orthorhombic LaNi2GeN (space group Cmcm, no. 63); DFT-PBEsol; ΔHf: -0.77 eV per atom
monoclinic Sr3CaAu2Zn6 (space group Pm, no. 6); PET-OMat-S (machine-learned potential); ΔHf: -0.43 eV per atom
tetragonal CaPtPdGa2 (space group P4/nmm, no. 129); r2SCAN+SOC; ΔHf: -0.87 eV per atom
BaIrO5 (space group P-1); vdW-DF-cx (remark: doubtful: it includes the strain energy of another functional's geometry); ΔHf: -1.47 eV per atom
orthorhombic Ni5Ag3 (space group Fmmm, no. 69); DFT-r2SCAN (remark: doubtful: it includes the strain energy of another functional's geometry); ΔHf: 0.30 eV per atom
triclinic Y6NiBr10 (space group P-1, no. 2); MACE-MPA-0 (machine-learned potential); ΔHf: -1.73 eV per atom
monoclinic PdNiSb4 (space group P2_1/c, no. 14); MACE-MPA-0 (machine-learned potential); ΔHf: -0.26 eV per atom
tetragonal Hf2CuIn (space group I4/mmm, no. 139); SOGGA (remark: doubtful: it includes the strain energy of another functional's geometry); ΔHf: -0.20 eV per atom
cubic KAcCl4 (space group Fd-3m, no. 227); DFT-HSE06; ΔHf: -2.45 eV per atom
Cu2Al2Se3Te (space group C2); DFT-HSE06; ΔHf: -0.72 eV per atom
cubic MoAl (space group Fd-3m, no. 227); r2SCAN+SOC (remark: doubtful: it includes the strain energy of another functional's geometry); ΔHf: -0.24 eV per atom
hexagonal Ba6GaSb2 (space group P-62m, no. 189); DFT-HSE06 (remark: doubtful: it includes the strain energy of another functional's geometry); ΔHf: -0.76 eV per atom